orthorhombic PbRa2F6 (space group Immm)
functional: r²SCAN shifted to the HSE06 gap
direct absorption onset at α = 1 μm⁻¹: 6.66 eV
computed absorption onset relative to the band gap: 0.45 eV
direct absorption onset at α = 10 μm⁻¹: 6.91 eV
coefficient of direct absorption for 589 nm light: 0.00 per μm
photovoltaic efficiency limit of a 0.5 μm film from direct optical transitions: 0.0 %